DFT results

rSCAN run on LaN [P63mc], constrained to the AcN lattice finished: calculated band-gap energy = 1.54 eV
GW (G0W0 from PBE) run on Al3PAs2 [P3m1] finished: calculated band-gap energy = 2.00 eV